Calculated properties

Within DFT (PBEsol), randomly distributed substitutional F on Ni sites in Ni2Al3 (space group P-3m1, no. 164) (6.0 defects per 100 lattice sites, i.e. 15% of the Ni sublattice) (remark: many defects may have changed form on relaxing) is found to have a density of states at the Fermi level of 0.26 states/(eV atom). The band of the Mo-O stretch of O bonded to Mo and Si (mixed with the Si-O stretch of O bonded to Mo and Si; one mode per cell) at the reacting site after the step O-H* + MoO2Cl2 → O-MoO2Cl* + HCl on Si0.5Ge0.5(100) bearing OH at the Si end and H at the Ge end of each dimer, zigzagging along the dimer row (A_cell = 1.2 nm²) was studied in rev-vdW-DF2 (remark: one random arrangement of the alloy; the product may have lower forms), where its ν̃_harm equals 845 cm^-1. The (Si(Al)–V(O)) defect complex in theta-Al2O3 (charge 0, spin 1/2, on the Al site with 4 O at a mean 1.77 Å and the O site with 3 Al at a mean 1.79 Å, about C1 symmetry, nucleus: O with 3 Al at 1.76 to 1.86 Å, 3.36 Å from the atom with the most spin) was studied in r2SCAN on HSE06 geometries (remark: in a test radical the isotropic part was over 25% off the all-electron value), where its a_iso(¹⁷O) equals -34.1 MHz and its uniaxial hyperfine constant b of the oxygen-17 nucleus (A∥ = a + 2b) equals -2.70 MHz. The (Ge(Ga)–N(i)) defect complex in GaN (total magnetic moment 1 μB for q = +1 and 0 μB for q = 0) was studied in DD-r2SCAN (remark: such values missed their lab check), where its luminescence band width at 0 K for capture of an electron by the defect with charge +1 equals 0.41 eV and its luminescence band width at 0 K for capture of a hole by the defect with charge 0 equals 0.47 eV. Within collision-limit rate theory on r2SCAN-D4//ωB97X-D3(BJ), the reaction of Sc(NH2)Cl2 with NH3 to form Sc(NH2)2Cl and HCl in the gas phase (remark: the same calculation in ωB97M-V missed its lab check on rates; no saddle was found, and the real rate may be far lower; the pair may be trapped as a complex) is found to have a log10 of an upper limit on the rate constant (cm³ molecule⁻¹ s⁻¹) at 100 °C in the high-pressure limit of -24.8, a log10 of an upper limit on the rate constant (cm³ molecule⁻¹ s⁻¹) at 200 °C in the high-pressure limit of -21.4, a log10 of an upper limit on the rate constant (cm³ molecule⁻¹ s⁻¹) at 300 °C in the high-pressure limit of -19.2 and a log10 of an upper limit on the rate constant (cm³ molecule⁻¹ s⁻¹) at 400 °C in the high-pressure limit of -17.6. Ge on Si's site next to vanadium (V, which isn't a vacancy) on Si's site in 4H-SiC (space group P63mc) (4H polytype, charge 0, spin 1/2, on the hexagonal site of Si and the quasi-cubic site of Si, about Cs symmetry, nucleus: C with 3 Si at 1.86 to 1.89 Å and 1 V at 1.95 Å, 1.95 Å from the atom with the most spin) was studied in r2SCAN on HSE06 geometries, where its Voronoi atomic spin population ρ equals -0.016 electrons. Al on Zr's site next to W on Hf's site in HfZrO4 (space group Pc) (polar orthorhombic phase, Hf and Zr in alternate (001) planes, charge -3, spin 1, about C1 symmetry, nucleus: Zr with 7 O at 2.04 to 2.29 Å, 3.44 Å from the atom with the most spin) was studied in DD-PBE0 on HSE06 geometries (remark: hardly checked against measurements for such a metal; the isotropic part lacks core polarization), where its ⁹¹Zr anisotropic hyperfine coupling constant b (A∥ = a + 2b) equals 0.43 MHz. Within a mean-field microkinetic model on rev-vdW-DF2 (worse than guessing on published processes), thermal ALD of Mo on Mo(111) using CpMo(CO)2(η3-C3H5) followed by HCOOH (doses: 10 Pa for 2 s then 100 Pa for 10 s, with 5 s purges) (remark: this model missed its lab check; the precursor already loosens a ligand as it lands; the model has no sink for the precursor's carbon, so any that stays limits growth; saturation is unsure, as dense layers rebuild the surface; self-limited growth, with solid MoC favoured; the cycles swing, perhaps falsely, and their mean is taken) is found to have a net Mo loading per cycle at T = 200 °C of 0.38 atoms/nm². the cross-layer V_Se–Te_Se complex in freestanding single-layer 2H-WSe2 was studied in dielectric-dependent range-separated hybrid r2SCAN (remark: such values missed their lab check), where its charge-state transition level (0/-) referenced to the VBM equals 1.96 eV, its charge-state transition level (0/-) under the CBM equals 0.62 eV and its absolute (0/-1) transition level (vacuum level = 0) equals -3.81 eV. B bound to the N vacancy in Ti2CN (space group I4_1/amd, no. 141) was studied in r2SCAN+rVV10 on rescaled r2SCAN geometries (remark: not checked against measurements), where its log10 of the vacancy concentration per host atom required to trap 50% of the B at 100 °C equals -53.5, its log10 of the vacancy concentration per host atom required to trap 50% of the B at 400 °C equals -29.8 and its log10 of the vacancy concentration per host atom required to trap 50% of the B at 800 °C equals -18.9. Pd(N) in ZrN (space group Fm-3m, no. 225) (chemical-potential range limited by precipitation of the pure elements or by vacancies forming spontaneously, without other compounds as competing phases) was studied in PBEsol on r2SCAN geometries (remark: not checked against measurements), where its defect formation energy of dissolved Pd, Zr-rich chemical potentials, bulk Pd reference equals 2.67 eV and its defect formation energy of dissolved Pd, N-rich chemical potentials, bulk Pd reference equals 5.64 eV. an intermediate complex in the ligand exchange IrCl3 + AlI3 → IrCl2I + AlClI2 in the gas phase (triplet, both the breaking and the forming bonds present) was studied in PBE0-D3(BJ)//ωB97X-D3(BJ) (remark: not checked against measurements; strong spin-orbit coupling is left out), where its relative enthalpy ΔH at 298 K (isolated reactants taken as zero) equals -191.5 kJ/mol. Within LAK on r2SCAN geometries, an In atom (with a share of the trapped electrons; neighbours O at 2.16, 2.25, 2.28 and 2.31 Å; nearest metal Zn at 3.08 Å; 3.91 Å from the defect) at interstitial H (charge -1; as a hydroxyl; nearest metals In at 2.6 Å, In at 2.7 Å, Ga at 2.7 Å, In at 2.8 Å and In at 3.0 Å) in amorphous oxide with a metal composition of In:Ga:Zn = 2:1:2 (remark: such values missed their lab check, which had only other elements; a learned potential made the glass; it may ionize in a larger cell; metals trap two of the electrons, and in HSE06 such forms are almost never as stable as charge +1; includes a lasting rearrangement of the glass) is found to have a ¹¹⁵In quadrupolar coupling constant C_Q of 197 MHz and an EFG tensor asymmetry of 0.58. Within r2SCAN ΔSCF on r2SCAN+rVV10 geometries, a C atom (bonded to 3 H and C; one of 2 alike) of intact adsorbed Et2S on bare Cu(111) (coverage 1.14 per nm²) (remark: its lab check passed, but had no case like this; the hole is probably overscreened in this small cell) is found to have a BE(C 1s) relative to the Fermi edge with single-line experimental calibration of 285.46 eV. Within r2SCAN on HSE06 geometries, the (C(N)–H(i)) defect complex in BN (space group F-43m, no. 216) (charge -1, spin 1/2, about Cs symmetry, nucleus: N with 1 H at 1.04 Å and 3 B at 1.53 Å, 2.38 Å from the atom with the most spin) (remark: this charge is never the stable one) is found to have a Voronoi atomic spin population ρ of 0.060 electrons. Within HSE06 ΔSCF on r2SCAN geometries, a vacancy of Cd next to a vacancy of Cd in zinc-blende CdTe (space group F-43m) (charge -2, atom: Cd with 3 Te at 2.76 to 2.79 Å, 5.1 Å from the defect) (remark: such values missed their lab check, which had only other elements) is found to have a ΔEB(Cd 3d) relative to the perfect crystal of 0.20 eV. the reaction Rh(C2H4)2(acac)* → Rh(C2H4)2* + acac* on Rh(111) precovered with 1.3 acac per nm² (1.57 nm² cell, acac: acetylacetonate) was studied in harmonic transition-state theory on optB88-vdW//rev-vdW-DF2 (remark: the same calculation in rev-vdW-DF2 missed its lab check on clean surfaces' barriers; any barrier to entering the layer is left out; may be too fast, as any rise to the separated fragments isn't counted), where its log10(reaction probability per collision from the gas) at 300 °C, site blocking by the layer ignored equals 0.0. An O atom (bonded to 1 In, 2 Ga and 1 Zn at 1.89 to 2.16 Å) in amorphous oxide with a metal composition of In:Ga:Zn = 1:2:1 (pristine structure from quench run 6) was studied in r2SCAN meta-GGA (remark: such values missed their lab check; a learned potential made the glass), where its electric quadrupole coupling constant C_Q of the O-17 nucleus equals -2.66 MHz and its EFG tensor asymmetry equals 0.80. Within DFT (PBEsol), the band of the scissor of NH2 bonded to two Ru (one mode per cell) at the reacting site before the step NH2* → NH* + H* (earlier: NH2 is adsorbed alone) on bare Ru(0001) (1.0 nm² cell) (remark: not checked against measurements) is found to have a surface-normal component of the infrared intensity per cell of 33 km/mol. Within HSE06 on r2SCAN geometries, an H atom (of a hydroxyl; nearest O at 0.977 and 1.90 Å; its O has Ga at 1.92 Å (which has 4 O), Ga at 1.98 Å (4 O)) at interstitial H (charge +1; as a hydroxyl; nearest metals Ga at 2.4 Å, Ga at 2.5 Å, Ga at 2.5 Å, Ga at 2.6 Å and In at 3.2 Å) in amorphous In-Ga oxide (In:Ga = 1:1) (remark: such values missed their lab check, which had only other elements; a learned potential made the glass) is found to have an electric quadrupole coupling constant C_Q of the ²H nucleus of 0.257 MHz and an EFG tensor asymmetry of 0.07. Within PBEsol on HSE06 geometries, the (Ga(Al)–H(i)) defect complex in AlN (charge 0, spin 1/2, about Cs symmetry, nucleus: Al with 4 N at 1.90 to 1.92 Å and 1 H at 1.97 Å, 1.97 Å from the atom with the most spin, mean of 2 alike) (remark: this charge is never the stable one; the isotropic part lacks core polarization) is found to have a ²⁷Al isotropic hyperfine coupling constant of -1.00 MHz and a ²⁷Al anisotropic hyperfine constant b (A∥ = a + 2b) of 1.55 MHz. As on Ge's site next to a vacancy of Ge in diamond-cubic Ge (space group Fd-3m) (at the measured lattice, charge -2, spin 1/2, about Cs symmetry, nucleus: Ge with 4 Ge at 2.46 to 2.53 Å, 2.53 Å from the atom with the most spin, mean of 2 alike) was studied in HSE06 hybrid DFT (remark: probably depends on the cell's size; sensitive to the k-mesh; the isotropic part lacks core polarization), where its principal HFCC A(⁷³Ge), smallest in magnitude equals -22.6 MHz, its intermediate-magnitude principal value of the ⁷³Ge hyperfine tensor equals -23.4 MHz and its germanium-73 hyperfine interaction along the principal axis of strongest coupling equals -33.5 MHz. Within binary-encounter-Bethe (BEB) theory on G0W0 levels//ωB97X-D3(BJ), gaseous SiH(NSi2H6) (name: (disilylamido)hydridosilicon) (remark: not checked against measurements) is found to have a total electron-impact ionization cross section at 10 eV of 0.255 Å², a total electron-impact ionization cross section at 12 eV of 0.898 Å², a total electron-impact ionization cross section at 15 eV of 2.91 Å², a total electron-impact ionization cross section at 20 eV of 6.68 Å², a total electron-impact ionization cross section at 30 eV of 11.5 Å² and a total electron-impact ionization cross section at 50 eV of 14.6 Å². O(Se) in Ge4SeS3 (space group P-1, no. 2) (atomically ordered alloy) was studied in DD-RSH-CAM, where its only thermodynamically stable charge state equals 0.00 e.